First-principles data

monoclinic (P21/c) ZrO2 with uncompensated vacancies on 3.12% of the O sites, clamped to the polar phase's (001) plane at 0% biaxial strain, in its own lowest orientation, Zr32O62 cell by DFT-LDA (remark: not checked against measurements; the gap is narrow, which makes responses unsure) => ⟨ε^S⟩, static relative permittivity 20.2, static relative permittivity perpendicular to the film plane, strain held fixed, long axis along the normal and twofold axis lying in the plane 16.5, average ion-clamped dielectric constant ε∞ 6.20, lowest principal static dielectric constant at constant strain 16.4, intermediate principal static κ at fixed strain 21.5, largest eigenvalue of the static dielectric tensor at fixed strain 22.8
monoclinic (P21/c) ZrO2 with Pb on 9.38% of the cation sites and compensating vacancies on 4.69% of the O sites, stress-free, one quasi-random Zr29Pb3O61 cell by r²SCAN+rVV10 => ⟨ε^S⟩, static relative permittivity 21.8, lowest principal static dielectric constant at constant strain 18.6, intermediate principal static κ at fixed strain 23.2, largest eigenvalue of the static dielectric tensor at fixed strain 23.6
polar Pca2₁ HfO2 with cation-site fractions of 6.25% Al and 6.25% Ta, film orientation (001), 0% biaxial strain, Hf28Al2Ta2O64 simulation cell, one quasi-random structure by DFT-LDA (remark: not checked against measurements) => ⟨ε^S⟩, static relative permittivity 21.6, out-of-plane static dielectric constant at fixed strain 22.2, average ion-clamped dielectric constant ε∞ 5.15, static relative permittivity εr along the long axis a at constant strain 18.8, clamped static relative permittivity along b 23.9, εcc(0) at fixed strain, c being the polar axis 22.2
polar o-HfO2 with 12.5% of the cations replaced by Nd and 3.12% of the O sites left vacant as compensation, zero pressure, one Hf28Nd4O62 SQS by DFT (PBEsol) (remark: the polar phase is strongly distorted) => ⟨ε^S⟩, static relative permittivity 25.6, static relative permittivity εr along the long axis a at constant strain 21.8, clamped static relative permittivity along b 27.5, εcc(0) at fixed strain, c being the polar axis 27.7
O-deficient, Lu-doped monoclinic Hf0.5Zr0.5O2 (P21/c), 18.8% of cation sites holding Lu and 4.69% of O sites empty for charge neutrality, zero pressure, one Hf13Zr13Lu6O61 SQS by DFT (PBEsol) => ⟨ε^S⟩, static relative permittivity 18.7, lowest principal static dielectric constant at constant strain 16.6, intermediate principal static κ at fixed strain 18.9, largest eigenvalue of the static dielectric tensor at fixed strain 20.5
polar o-Hf0.5Zr0.5O2 with 6.25% of the cations replaced by Ge, film orientation (111), +2% biaxial strain, Hf15Zr15Ge2O64 simulation cell, one quasi-random structure by r2SCAN meta-GGA (remark: not checked against measurements) => ⟨ε^S⟩, static relative permittivity 32.0, out-of-plane static dielectric constant at fixed strain 30.4, average ion-clamped dielectric constant ε∞ 4.79, static relative permittivity εr along the long axis a at constant strain 20.0, clamped static relative permittivity along b 33.0, εcc(0) at fixed strain, c being the polar axis 43.0
polar o-Hf0.5Zr0.5O2 with 6.25% of the cations replaced by Y and 1.56% of the O sites left vacant as compensation, film orientation (001), +2% biaxial strain, Hf15Zr15Y2O63 simulation cell, one quasi-random structure by DFT-LDA (remark: not checked against measurements) => ⟨ε^S⟩, static relative permittivity 24.7, out-of-plane static dielectric constant at fixed strain 25.3, average ion-clamped dielectric constant ε∞ 5.24, static relative permittivity εr along the long axis a at constant strain 21.4, clamped static relative permittivity along b 27.4, εcc(0) at fixed strain, c being the polar axis 25.3
polar orthorhombic (Pca21) ZrO2 with Ge on 6.25% of the cation sites, (001) film at 0% biaxial strain, one quasi-random Zr30Ge2O64 cell by r²SCAN+rVV10 (remark: not checked against measurements) => ⟨ε^S⟩, static relative permittivity 26.9, out-of-plane static dielectric constant at fixed strain 31.1, average ion-clamped dielectric constant ε∞ 4.99, static relative permittivity εr along the long axis a at constant strain 20.3, clamped static relative permittivity along b 29.1, εcc(0) at fixed strain, c being the polar axis 31.1
monoclinic (P21/c) ZrO2 with Ga on 3.12% and Sc on 3.12% of cation sites and compensating vacancies on 1.56% of O sites, zero pressure, one Zr30GaScO63 SQS by r²SCAN+rVV10 => ⟨ε^S⟩, static relative permittivity 19.7, lowest principal static dielectric constant at constant strain 16.6, intermediate principal static κ at fixed strain 20.7, largest eigenvalue of the static dielectric tensor at fixed strain 21.8
monoclinic (P21/c) ZrO2 with Ce on 12.5% of the cation sites, clamped to the polar phase's (111) plane at +2% biaxial strain, in its own lowest orientation, one quasi-random Zr28Ce4O64 cell by r2SCAN meta-GGA (remark: not checked against measurements) => ⟨ε^S⟩, static relative permittivity 24.0, static relative permittivity perpendicular to the film plane, strain held fixed, long axis inclined about 55° and twofold axis about 55° to the normal, the normal within the obtuse monoclinic angle 24.8, average ion-clamped dielectric constant ε∞ 5.25, lowest principal static dielectric constant at constant strain 21.0, intermediate principal static κ at fixed strain 25.0, largest eigenvalue of the static dielectric tensor at fixed strain 26.1
tetragonal (P42/nmc) ZrO2 with Mg on 3.12% of the cation sites and compensating vacancies on 1.56% of the O sites, clamped to the polar phase's (001) plane at -2% biaxial strain, in its own lowest orientation, one quasi-random Zr31MgO63 cell by r2SCAN meta-GGA (remark: the same calculation in r2SCAN+rVV10 missed its lab check) => ⟨ε^S⟩, static relative permittivity 41.6, static permittivity normal to the film at fixed strain, with its fourfold axis in the film's plane 57.5, lowest principal static dielectric constant at constant strain 19.0, intermediate principal static κ at fixed strain 47.7, largest eigenvalue of the static dielectric tensor at fixed strain 58.3
polar orthorhombic (Pca2_1) ZrO2, La on 12.5% of cation sites, Si on 6.25% of cation sites, compensating O vacancies on 3.12% of O sites, zero pressure, one Zr26La4Si2O62 SQS by DFT-LDA (remark: the polar phase is strongly distorted; linear only in small fields) => ⟨ε^S⟩, static relative permittivity 35.6, static relative permittivity εr along the long axis a at constant strain 23.0, clamped static relative permittivity along b 33.2, εcc(0) at fixed strain, c being the polar axis 50.6
tetragonal P42/nmc HfO2 with Y and P substituting 9.38% and 9.38% of the cations, respectively, zero pressure, one Hf26Y3P3O64 SQS by DFT-LDA (remark: the same calculation in r2SCAN+rVV10 missed its lab check; the tetragonal cell is distorted, and is tetragonal only on average; the cell is held, and may deform if free) => ⟨ε^S⟩, static relative permittivity 34.1, lowest principal static dielectric constant at constant strain 26.7, intermediate principal static κ at fixed strain 28.4, largest eigenvalue of the static dielectric tensor at fixed strain 47.1
polar orthorhombic (Pca2_1) ZrO2, Al on 6.25% of cation sites, compensating O vacancies on 1.56% of O sites, uncompensated O vacancies on 1.56% of O sites, zero pressure, one Zr30Al2O62 SQS by r2SCAN meta-GGA (remark: not checked against measurements) => ⟨ε^S⟩, static relative permittivity 27.4, average ion-clamped dielectric constant ε∞ 5.14, static relative permittivity εr along the long axis a at constant strain 21.7, clamped static relative permittivity along b 28.4, εcc(0) at fixed strain, c being the polar axis 32.1
polar orthorhombic (Pca21) HfO2 with Mg on 3.12% of the cation sites and compensating vacancies on 1.56% of the O sites, (111) film at 0% biaxial strain, one quasi-random Hf31MgO63 cell by DFT-LDA (remark: not checked against measurements) => ⟨ε^S⟩, static relative permittivity 21.0, out-of-plane static dielectric constant at fixed strain 21.2, average ion-clamped dielectric constant ε∞ 5.08, static relative permittivity εr along the long axis a at constant strain 18.8, clamped static relative permittivity along b 22.8, εcc(0) at fixed strain, c being the polar axis 21.3
tetragonal (P42/nmc) HfO2 with Ce on 12.5% of the cation sites, clamped to the polar phase's (111) plane at -2% biaxial strain, in its own lowest orientation, one quasi-random Hf28Ce4O64 cell by r²SCAN+rVV10 (remark: this method missed its lab check; the tetragonal cell is distorted, and is tetragonal only on average) => ⟨ε^S⟩, static relative permittivity 26.5, static κ normal to the film at fixed strain, fourfold axis about 55° off the film normal 23.6, lowest principal static dielectric constant at constant strain 18.0, intermediate principal static κ at fixed strain 27.0, largest eigenvalue of the static dielectric tensor at fixed strain 34.4
rutile TiO2 with 2 Ti replaced by Er and 1 oxygen vacancy in a supercell of 8 formula units, clamped single-domain crystal at 0 K, lowest-energy atomic arrangement found, optimized at zero stress, space group Imm2, referred to ideal rutile axes a ≤ b by DFT (PBEsol) (remark: the same calculation in r2SCAN+rVV10 missed its lab check; undoped rutile TiO2 comes out much too soft) => mean static relative permittivity 34.9, static relative permittivity along the a axis 30.9, static εr along b 30.9, total (ionic + electronic) dielectric constant in the c direction 42.8
O-deficient, Ca-doped monoclinic ZrO2 (P21/c), 6.25% of cation sites holding Ca and 3.12% of O sites empty for charge neutrality, Zr30Ca2O62 SQS supercell, one configuration, matched to the polar phase's (111) plane at +2% biaxial strain, own lowest-energy orientation by DFT (PBEsol) (remark: not checked against measurements) => ⟨ε^S⟩, static relative permittivity 21.7, static relative permittivity perpendicular to the film plane, strain held fixed, long axis inclined about 55° and twofold axis about 55° to the normal, the normal within the obtuse monoclinic angle 22.0, average ion-clamped dielectric constant ε∞ 5.31, lowest principal static dielectric constant at constant strain 18.7, intermediate principal static κ at fixed strain 22.7, largest eigenvalue of the static dielectric tensor at fixed strain 23.7
t-phase (P42/nmc) Hf0.5Zr0.5O2 with Sn dopants on 6.25% of cation sites and non-charge-compensating vacancies on 1.56% of O sites, zero pressure, one Hf15Zr15Sn2O63 SQS by r²SCAN+rVV10 (remark: this method missed its lab check) => ⟨ε^S⟩, static relative permittivity 56.9, lowest principal static dielectric constant at constant strain 18.9, intermediate principal static κ at fixed strain 61.5, largest eigenvalue of the static dielectric tensor at fixed strain 90.5
NaCl-type MgO with 4 Be substituted for Mg per 16 formula units, one stress-free quasi-random supercell, space group: P1, pseudocubic axes: a ≤ b ≤ c, single domain, temperature: 0 K, strain: fixed by r²SCAN+rVV10 with PBEsol's Born charges and ε∞ (remark: this method missed its lab check; r2SCAN+rVV10 misses the rise in permittivity seen in real (Be,Mg)O films) => mean static relative permittivity 9.60, static relative permittivity along the a axis 9.22, static εr along b 9.64, total (ionic + electronic) dielectric constant in the c direction 9.95
polar o-Hf0.5Zr0.5O2 with 3.12% of the cations replaced by Ba and 1.56% of the O sites left vacant as compensation, film orientation (001), -1% biaxial strain, Zr16Hf15BaO63 simulation cell, one quasi-random structure by DFT-LDA (remark: not checked against measurements) => ⟨ε^S⟩, static relative permittivity 22.4, out-of-plane static dielectric constant at fixed strain 24.0, average ion-clamped dielectric constant ε∞ 5.32, static relative permittivity εr along the long axis a at constant strain 19.8, clamped static relative permittivity along b 23.4, εcc(0) at fixed strain, c being the polar axis 24.0
P21/c monoclinic phase of Hf0.5Zr0.5O2 with Ga dopants on 9.38% of cation sites and V co-dopants on 9.38%, zero pressure, one Hf13Zr13Ga3V3O64 SQS by DFT (PBEsol) => ⟨ε^S⟩, static relative permittivity 22.4, lowest principal static dielectric constant at constant strain 17.4, intermediate principal static κ at fixed strain 23.7, largest eigenvalue of the static dielectric tensor at fixed strain 26.2
polar o-ZrO2 with 3.12% of the cations replaced by Ge, zero pressure, one Zr31GeO64 SQS by HSE06 hybrid DFT => ⟨ε^S⟩, static relative permittivity 25.4, static relative permittivity εr along the long axis a at constant strain 20.8, clamped static relative permittivity along b 27.8, εcc(0) at fixed strain, c being the polar axis 27.6
scandium-doped TiO2 anatase with interstitial lithium (1 Sc in place of Ti and 1 Li_int in 8 formula units), lowest-energy config. found, stress = 0, SG P1, ideal anatase axes, a ≤ b, single domain, const. strain, T = 0 K by r²SCAN+rVV10 with PBEsol's Born charges and ε∞ (remark: this method missed its lab check; a very soft mode makes the permittivity uncertain along one axis; functionals disagree over twofold along one direction; functionals give different space groups; the cell is polar, so this may be a frozen ferroelectric's response) => mean static relative permittivity 166, static relative permittivity along the a axis 92.1, static εr along b 380, total (ionic + electronic) dielectric constant in the c direction 25.4